ordered Sn0.5Si0.5O2 (space group C2), ε_biax = -2% in the (001) plane by DFT-PBE → unit cell dimension a 5.213 Å, b-axis lattice constant 9.240 Å, cell parameter along the c axis 9.073 Å, density ρ 3.204 g/cm^3, mean NN distance 1.708 Å, shortest bond length from Si to its first coordination sphere 1.621 Å
YNbO4 (space group P2_1) by DFT-PBEsol → unit cell dimension a 5.163 Å, b-axis lattice constant 5.179 Å, cell parameter along the c axis 5.336 Å, density ρ 5.778 g/cm^3, mean NN distance 2.016 Å, β angle of the conventional unit cell 98.05 deg [experimental value: YNbO4 (β-fergusonite, C2/c): density = 5.57 g/cm³ (calculated from cell)]
K2BaSi4 (space group Ima2), under uniaxial strain of +0.8% in the [010] direction by DFT-PBE → unit cell dimension a 10.00 Å, b-axis lattice constant 19.35 Å, cell parameter along the c axis 8.954 Å, density ρ 2.513 g/cm^3, mean NN distance 2.807 Å, shortest bond length from Si to its first coordination sphere 2.404 Å
Al3AsSb2 (space group P-4m2) by DFT-PBE → unit cell dimension a 4.293 Å, cell parameter along the c axis 18.17 Å, density ρ 3.961 g/cm^3, mean NN distance 2.607 Å, shortest bond length from As to its first coordination sphere 2.542 Å, longest As bond length in the first coordination shell 2.543 Å
YTaBr7Cl (space group P1) by PBE+D3(BJ) → unit cell dimension a 6.500 Å, b-axis lattice constant 6.549 Å, cell parameter along the c axis 7.779 Å, density ρ 4.484 g/cm^3, mean NN distance 2.536 Å, shortest bond length from Cl to its first coordination sphere 2.405 Å
GeSb2S4 (space group R-3m) by r2SCAN+rVV10 → unit cell dimension a 3.451 Å, cell parameter along the c axis 46.04 Å, density ρ 4.662 g/cm^3, mean NN distance 2.522 Å, shortest bond length from Ge to its first coordination sphere 2.420 Å, longest Ge bond length in the first coordination shell 2.420 Å
YSc2N3 (space group Cmcm), -0.75% uniaxial strain along [010] by DFT-PBE → unit cell dimension a 11.55 Å, b-axis lattice constant 6.547 Å, cell parameter along the c axis 4.681 Å, density ρ 4.144 g/cm^3, mean NN distance 2.161 Å, shortest bond length from N to its first coordination sphere 2.119 Å
Cr2TiS4 (space group C2/m), under uniaxial strain of -2% in the [001] direction by DFT-PBEsol → unit cell dimension a 12.56 Å, b-axis lattice constant 3.384 Å, cell parameter along the c axis 5.863 Å, density ρ 4.201 g/cm^3, mean NN distance 2.349 Å, shortest bond length from S to its first coordination sphere 2.321 Å
InGaAsSb (space group R3m), under 2 GPa by DFT-PBE → unit cell dimension a 4.329 Å, cell parameter along the c axis 21.20 Å, density ρ 5.520 g/cm^3, mean NN distance 2.557 Å, shortest bond length from In to its first coordination sphere 2.651 Å, longest In bond length in the first coordination shell 2.830 Å
Co2PtAl (space group Pmmm), ε_biax = -0.8% in the (100) plane by DFT-PBEsol → unit cell dimension a 2.670 Å, b-axis lattice constant 3.567 Å, cell parameter along the c axis 5.090 Å, density ρ 11.64 g/cm^3, mean NN distance 2.488 Å, shortest bond length from Co to its first coordination sphere 2.434 Å
InAl2Sb3 (space group P1), under uniaxial strain of +3% in the [001] direction by DFT-r2SCAN → unit cell dimension a 4.421 Å, b-axis lattice constant 7.944 Å, cell parameter along the c axis 11.79 Å, density ρ 4.659 g/cm^3, mean NN distance 2.706 Å, shortest bond length from Sb to its first coordination sphere 2.649 Å
SnSi2O6 (space group C222) by DFT-PBEsol → unit cell dimension a 5.217 Å, b-axis lattice constant 9.534 Å, cell parameter along the c axis 5.869 Å, density ρ 3.081 g/cm^3, mean NN distance 1.653 Å, shortest bond length from O to its first coordination sphere 1.615 Å
WSSe (space group P-6m2) by PBE+D3(BJ) → unit cell dimension a 3.212 Å, cell parameter along the c axis 12.45 Å, density ρ 8.800 g/cm^3, mean NN distance 2.472 Å
ZrTaC2 (space group Pmm2), +0.5% biaxial strain in the (010) plane by DFT-PBE → unit cell dimension a 2.909 Å, b-axis lattice constant 3.142 Å, cell parameter along the c axis 5.544 Å, density ρ 9.706 g/cm^3, mean NN distance 2.287 Å, shortest bond length from Ta to its first coordination sphere 2.240 Å
MgCd3S2Se2 (space group Amm2), ε_biax = +2.4% in the (010) plane by DFT-PBEsol → unit cell dimension a 4.286 Å, b-axis lattice constant 8.161 Å, cell parameter along the c axis 12.07 Å, density ρ 4.592 g/cm^3, mean NN distance 2.542 Å, shortest bond length from Se to its first coordination sphere 2.605 Å
Hf2SnSiO8 (space group I-4m2), ε_biax = +1% in the (001) plane by DFT-r2SCAN → unit cell dimension a 6.746 Å, cell parameter along the c axis 6.337 Å, density ρ 7.277 g/cm^3, mean NN distance 1.840 Å, shortest bond length from Sn to its first coordination sphere 1.917 Å, longest Sn bond length in the first coordination shell 1.917 Å
tetragonal MoB, ε_biax = -1.2% in the (110) plane by DFT (LDA) → unit cell dimension a 3.081 Å, cell parameter along the c axis 16.63 Å, density ρ 8.985 g/cm^3, mean NN distance 2.054 Å, shortest bond length from B to its first coordination sphere 1.841 Å, longest B bond length in the first coordination shell 1.841 Å [experimental value: unstrained MoB (MoB type, tetragonal, I41/amd): a = 3.105 Å; unstrained MoB (tetragonal, I41/amd): density = 8.77 g/cm³ (X-ray density)]
GeIn3SbSe7 (space group P3m1), ε_biax = -0.75% in the (0001) plane by rVV10 → unit cell dimension a 4.046 Å, cell parameter along the c axis 22.23 Å, density ρ 5.751 g/cm^3, mean NN distance 2.784 Å, shortest bond length from Ge to its first coordination sphere 2.846 Å, longest Ge bond length in the first coordination shell 2.863 Å
Hf2Zr2Ti3N7 (space group R3m), ε_biax = -0.75% in the (0001) plane by DFT (LDA) → unit cell dimension a 3.072 Å, cell parameter along the c axis 53.11 Å, density ρ 8.964 g/cm^3, mean NN distance 2.163 Å, shortest bond length from Zr to its first coordination sphere 2.232 Å, longest Zr bond length in the first coordination shell 2.236 Å
Sn3SeTe2 (space group C2/m) by DFT-r2SCAN → unit cell dimension a 7.655 Å, b-axis lattice constant 13.29 Å, cell parameter along the c axis 7.656 Å, density ρ 6.246 g/cm^3, mean NN distance 3.074 Å, β angle of the conventional unit cell 109.6 deg
alpha-quartz SiO2 (space group P3_221), under uniaxial strain of +1% in the [1-100] direction by DFT-PBE → unit cell dimension a 5.059 Å, cell parameter along the c axis 5.503 Å, density ρ 2.467 g/cm^3, mean NN distance 1.626 Å, shortest bond length from Si to its first coordination sphere 1.626 Å, longest Si bond length in the first coordination shell 1.629 Å [experimental value: unstrained SiO2 (quartz, P3121): a = 4.9, c = 5.39 Å; unstrained SiO2 (α-quartz (low quartz), P3121): density = 2.65 g/cm³]
CaCd2P2 (space group P-3m1), ε_biax = -1% in the (0001) plane by DFT-PBEsol → unit cell dimension a 4.210 Å, cell parameter along the c axis 6.979 Å, density ρ 5.067 g/cm^3, mean NN distance 2.655 Å, shortest bond length from Ca to its first coordination sphere 2.944 Å, longest Ca bond length in the first coordination shell 2.944 Å [experimental value: unstrained CaCd2P2 (CaAl2Si2 type, P-3m1): a = 4.277, c = 7.031 Å (X-ray diffraction), density = 4.87 g/cm³ (X-ray density, X-ray diffraction)]
K2PbNiAs2 (space group Cmce) by DFT-PBE → unit cell dimension a 13.23 Å, b-axis lattice constant 14.95 Å, cell parameter along the c axis 6.908 Å
NaCl-type LiI by DFT-PBEsol → unit cell dimension a 5.902 Å, density ρ 4.323 g/cm^3, mean NN distance 2.951 Å, shortest bond length from Li to its first coordination sphere 2.951 Å, longest Li bond length in the first coordination shell 2.951 Å [experimental value: a = 6 Å (rock salt, X-ray diffraction), density = 4.06 g/cm³ (activated scintillator)]